Computed values

compound	space group	system	method	remark	result
MoTe2 (molybdenum ditelluride)	-	two-dimensional crystal	rev-vdW-DF2	-	electron affinity 4.0 eV
ordered Cs0.5Rb0.5Br	P4/mmm	4/4 superlattice	r²SCAN	doubtful: the result may have an error that comes from the set-up or the analysis	hole mass (harmonic mean over directions) 4.439 m_e
Cs4LiAgBi2	C2/m	1 + 1 superlattice	GGA-PBE	-	formation energy -0.4 eV/atom
MgZnO2	P4/mmm	-	DFT-LDA	-	hole mass (harmonic mean over directions) 0.731 m_e
KSnP	P6_3mc	-	LAK	-	volume 30 Å³/atom
Fe6NiPt	P4/mmm	2 + 2 superlattice	GGA-PBEsol	-	volume 12 Å³/atom
CuGaO2 (copper gallium oxide)	P3m1	-	GGA-PBE	doubtful: it includes the strain energy of another functional's geometry	formation energy -1.0 eV/atom
MoSTe	-	two-dimensional crystal	HSE06@PBE	-	computed band gap 1.7 eV
CrFeC2	P-6m2	-	BLYP	-	magnetic moment 0.6 μB/atom
Ni4GaGeAl2	P4/mmm	1 + 1 superlattice	GGA-PBE	-	density of states within about 0.4 eV of the Fermi level 0.392 states/eV per atom
CoRuO3	R3c	-	r²SCAN	not the ground state	density of states within about 0.4 eV of the Fermi level 0.492 states/eV per atom; spin polarisation near the Fermi level -63.85 %; largest spin moment on one atom 2.621 μB
AlGaCO	R3m	4/4 superlattice	GGA-PBEsol	-	density 4.360 g/cm³; mean distance to the nearest neighbour 1.937 Å; lattice constant a 3.262 Å; lattice constant c 61.88 Å; mean distance from Ga to its 4 nearest neighbours 1.999 Å; mean distance from Al to its 4 nearest neighbours 1.962 Å